According to scalar-relativistic Hartree-Fock, a single gas-phase pair of neutral Sr and Ta atoms (head-on impact, CM-frame energies, lowest electronic state obtained) (remark: not checked against measurements; lacks spin-orbit coupling, which matters here) has a r_min at 1 eV of 2.486 angstrom, a r_min at 3 eV of 2.173 angstrom, a r_min at 10 eV of 1.814 angstrom, a r_min at 30 eV of 1.514 angstrom and a r_min at 100 eV of 1.202 angstrom. According to RPBE on rescaled r2SCAN geometries, a free-standing 0.71 nm thick (111) film of Al3Sc (space group Pm-3m, no. 221) (3 atomic layers thick, top surface covered by an ordered fluorine overlayer at 3.5 atoms nm⁻²) (remark: this method missed its lab check on elements' work functions) has a work function Φ averaged over both faces of 4.14 eV. According to DFT (LDA), a 5-layer stack of WSe2 in AbA BcB CbC BcB AbA stacking (sites labeled bottom to top, uppercase for anions and lowercase for cations) (remark: not checked against measurements) has a cell parameter a (kept at the isolated-layer value) of 3.252 angstrom, an electrostatic potential jump from the vacuum below to the vacuum above of 0.0 mV and a P_2D (out of plane, positive upward) of 0.000 pC/m. At the r2SCAN + a Boltzmann size-effect model level, Ru2B3 (space group P63/mmc, no. 194) ((0001) single crystal, in-plane transport perpendicular to [11-20], fully diffuse surface scattering (p = 0)) (remark: not checked against measurements; its bulk resistivity comes from a calculation that missed its lab check) shows a thin-film resistivity at 295 K and 5 nm thickness of 8.07 μΩ cm, a thin-film resistivity at 295 K and 10 nm thickness of 6.25 μΩ cm and a thin-film resistivity at 295 K and 20 nm thickness of 5.25 μΩ cm. According to a collision-limit estimate on ωB97M-V//PBE0-D3(BJ), the gas-phase reaction Si(nPr)(OMe)3 → Si(nPr)(OMe)2 + OMe (remark: not checked against measurements) has a log10 of the upper-bound first-order rate constant (s⁻¹) in the high-pressure limit at 200 °C of -36.9, a log10 of the upper-bound first-order rate constant (s⁻¹) in the high-pressure limit at 300 °C of -27.1 and a log10 of the upper-bound first-order rate constant (s⁻¹) in the high-pressure limit at 400 °C of -20.2. At the LAK on r2SCAN geometries level, an In atom (bonded to 5 O; to 6 O without the defect; 3.03 Å from the defect) at an O vacancy (charge +2; the missing O was bonded to 3 In and 1 Ga; nearest metals In at 2.4 Å, In at 2.6 Å, Ga at 2.7 Å, In at 3.0 Å and Zn at 3.6 Å) in amorphous InGaZnO4 of low density (4.75 g/cm³) (remark: such values missed their lab check, which had only other elements; a learned potential made the glass; the structure isn't a minimum in HSE06; includes a lasting rearrangement of the glass) shows a ¹¹⁵In nuclear quadrupole coupling constant (C_Q) of 366 MHz. At the ωB97M(2)//PBE0-D3(BJ) level, the gas-phase reaction HCl → Cl + H (remark: not checked against measurements) shows a reaction enthalpy at 298 K of 428.9 kJ/mol. According to ωB97M(2)//PBE0-D3(BJ), the gas-phase reaction Se(OtBu)2 + H2O → Se(OH)(OtBu) + tBuOH (remark: not checked against measurements) has a reaction enthalpy at 298 K of 17.5 kJ/mol. At the r2SCAN with HSE06 band edges level, the Cr_{Ga} defect in ordered Ga0.125Al0.875N (space group Cm, no. 8) (ordered alloy, under the most favorable growth conditions for the defect, Δμ_Cr = -0.46 eV and Δμ_Ga = -0.01 eV relative to the elemental phases) (remark: an unsure finite-size correction; not checked against measurements) shows a defect formation energy of the +3 charge state for EF at the valence band edge of -1.72 eV. At the RPBE on r2SCAN geometries level, the (111) intrinsic stacking fault in a random fcc Cu0.75Ni0.25 alloy (segregation-free) (remark: the same calculation in r2SCAN missed its lab check) shows a fault energy per unit area of 60.0 mJ/m². According to HSE06 on r2SCAN geometries, a Zn atom (bonded to 4 O; to 5 O without the defect; 3.67 Å from the defect) at an O vacancy (charge 0; the missing O was bonded to 1 In, 1 Ga and 2 Zn; nearest metals Ga at 1.5 Å, In at 2.0 Å, Zn at 2.1 Å, Zn at 2.8 Å and Zn at 2.9 Å) in a-InGaZnO (In:Ga:Zn = 5:1:6) (remark: such values missed their lab check; a learned potential made the glass) has a ⁶⁷Zn C_Q of 18.6 MHz. According to r2SCAN+rVV10, the etch step *HfF5 + *O + HF(g) + HF(g) → *HfF5-F + *O-H + HF(g) (HF splitting its H-F bond over HfF5 and O, with a second HF as the proton's relay) on a-HfO2 with an areal fluorine density of 6.7×10¹⁴ cm⁻² (at a site where one Hf atom starts bonded to F at 1.89, F at 2.06, F at 2.09, F at 2.15, F at 2.16, O at 1.96 Å, 1.19 nm² cell) (remark: not checked against measurements; one patch of a glass that a learned potential made; one site of one small amorphous model; the surface is metastable, as it has a lower form) has a co-adsorption energy of both molecules before reaction (negative if bound) of -1.53 eV, an E_rxn, isolated reactants to isolated products of -0.58 eV, a most favorable ΔEr among the sites examined, with reactants and products both at infinite separation of -0.89 eV and an E(adsorbed products) − E(separated reactants) of -1.52 eV. At the RPBE ΔSCF on r2SCAN+rVV10 geometries level, an F atom (in C5H2F5O2; bonded to C; one of 4 alike) of reacted hexafluoroacetylacetone (enol) (split into C5H2F5O2 (on Ti) and F (on Ti)) on pristine TiN(100) (coverage = 0.86/nm2) (remark: not checked against measurements; other products may be lower) shows a core-level F 1s binding-energy shift (relative to F bonded to C in gaseous Hhfac, 1.32 Å from its heavy neighbour, after adding the adsorbate-free surface's work function) of -2.74 eV. According to r2SCAN on r2SCAN+rVV10 geometries, a C atom (in C6H16N, which has no bond to the surface; bonded to 2 H, N and C; one of 3 alike) of reacted NEt3 (turned into C6H16N (with H from the slab, with no bond to the surface)) on Ru(0001) slab with H adatoms in threefold fcc sites at full monolayer coverage (coverage = 0.99/nm2) (remark: other products may be lower; the hole is probably overscreened in this small cell; a charge-transfer final state, so the main line may lie higher) has a final-state partial charge on C from Bader analysis, including the charge of the core hole of -0.78 e and a number of electrons gained by the adsorbate on core-hole formation from Bader analysis, which overestimates the charge transfer of 0.53. At the DFT (r2SCAN) level, GaN (space group P63mc) (wurtzite structure, in compression along [0001], other stresses relaxed) shows a lateral strain ε_lat parallel to [2-1-10] at 0.8% axial shortening of 0.2 %, a lateral strain ε_lat parallel to [2-1-10] at 2% axial shortening of 0.4 %, a lateral strain ε_lat parallel to [2-1-10] at 4% axial shortening of 0.9 %, a lateral strain ε_lat parallel to [2-1-10] at 6% axial shortening of 1.4 %, a lateral strain ε_lat parallel to [2-1-10] at 8% axial shortening of 2.0 % and a lateral strain ε_lat parallel to [2-1-10] at 10% axial shortening of 2.6 %. According to r2SCAN+rVV10, polar orthorhombic (Pca21) Hf0.5Zr0.5O2 with Al on 3.12% of the cation sites and Ta on 3.12% of the cation sites (stress-free, one quasi-random Hf15Zr15AlTaO64 cell, uniform polarization reversal through the tetragonal structure) has a mean distance moved by the anions relative to the cations of 0.545 angstrom and an average dynamical charge per anion along the switching path of -1.96 e.